First-principles data

At the MACE-MPA-0 (machine-learned potential) level, rock-salt indium mononitride in Fm-3m shows a GH of 94.09 GPa, an E_Hill of 238.5 GPa, an elastic constant C11 of 275.2 GPa, an elastic constant C12 of 118.7 GPa, an elastic constant C44 of 106.4 GPa and a Poisson's ratio (Voigt–Reuss–Hill average) of 0.267.
According to r2SCAN, Ga2NI in P3m1 has a DOS near EF (about ±0.4 eV) of 0.279 states/eV per atom.
At the PBE level, cesium silicofluoride in Fm-3m shows a computed Eg (direct) of 6.897 eV.
At the LDA level, ZrWSiN in R3m (on the lattice of ZrTaSiN) shows a DOS near EF (about ±0.2 eV) of 0.662 states/eV per atom and a mean Fermi speed of 3.253 10⁵ m/s.
According to MACE-MPA-0 (machine-learned potential), SnSi7 in Pm has a volume of 22.1 Å³ per atom.
At the PBEsol level, MgCdS2 in P3m1 shows an a-axis length of 4.076 Å, a c-axis lattice parameter of 6.578 Å, a mass density of 3.523 g/cm³ and an average nearest-neighbor distance ⟨dNN⟩ of 2.469 Å.
According to HSE06, In2Al3N2As3 in R3m (at 2 GPa) has a computed E_gap of 0.00 eV.
According to PBE, VPtTe4 in P2/m (at 6 GPa) has a total magnetic moment per atom of 0.28 μB per atom.
At the r2SCAN level, Al4P3As in Amm2 (+1.2% uniaxial strain along [010]) shows a volume of 21.2 Å³ per atom.
According to PET-OMAD-S (machine-learned potential), Li3Cd in Fm-3m (+1.5% uniaxial strain along [111]) has a volume of 17.9 Å³ per atom.
According to revPBE, CoNi2Fe2 in I4/mmm (on the lattice of CoNi2Al2) has a total magnetic moment per atom of 1.74 μB per atom.
At the SevenNet-l3i5 (machine-learned potential) level, CsLaBi2O7 in P4/mmm shows a GH of 25.65 GPa, an E_Hill of 67.01 GPa, an elastic constant C11 of 149.6 GPa, an elastic constant C12 of 29.11 GPa, an elastic constant C13 of 28.51 GPa and an elastic constant C33 of 74.17 GPa.
According to MACE-MPA-0+D3(BJ) (machine-learned potential), SnSi7C8 in Cm (+1% biaxial strain in the (001) plane) has a strain energy per atom of 3.417 meV per atom and an average in-plane normal stress (+ tensile, − compressive) of 4.929 GPa.
At the MACE-MPA-0 (machine-learned potential) level, SrTaNO2 in Pmm2 (remark: doubtful) shows an E_form of -2.47 eV/atom.
At the PBE level, Pt2GeSi in Pmma shows a mass density of 13.04 g/cm³, an average nearest-neighbor distance ⟨dNN⟩ of 2.501 Å, an a-axis length of 4.974 Å, a lattice parameter b of 4.978 Å, a c-axis lattice parameter of 5.050 Å and an average Pt-site bond length (13 nearest neighbors) of 2.942 Å.
At the LDA level, Sn2CGe in Pmn21 shows a DOS near EF (about ±0.2 eV) of 0.087 states/eV per atom.
According to SevenNet-l3i5 (machine-learned potential), YScGaN3 in Imm2 (remark: without LO-TO splitting) has a maximum zone-center phonon frequency (no LO-TO splitting) of 593 cm^-1.
At the WC+SOC level, 2H-metallic silver shows a DOS near EF (about ±0.2 eV) of 0.289 states/eV per atom and a mean Fermi speed of 12.96 10⁵ m/s.
According to r2SCAN+D3(BJ), ReTe2 in Pnma has a DOS near EF (about ±0.4 eV) of 0.515 states/eV per atom.
According to LDA, ScNb in R-3m has a DOS near EF (about ±0.2 eV) of 1.347 states/eV per atom and a mean Fermi speed of 3.963 10⁵ m/s.
At the PBE level, MgMnOTe in Pm shows a DOS near EF (about ±0.4 eV) of 0.375 states/eV per atom, a spin polarization near the Fermi level of 1.18 % and a highest spin moment of any atom of 3.796 μB.
According to MEAM (force field), MnFe2 in Fmmm (+0.8% biaxial strain in the (010) plane) has a strain energy per atom of 1.356 meV per atom and an average in-plane normal stress (+ tensile, − compressive) of 2.248 GPa.
According to WC, Ru2NiAl3 in P-3m1 has a DOS near EF (about ±0.2 eV) of 0.239 states/eV per atom.
At the PBEsol level, BiRuO3 in R3c (-1% biaxial strain in the (11-20) plane) shows a volume of 11.7 Å³ per atom.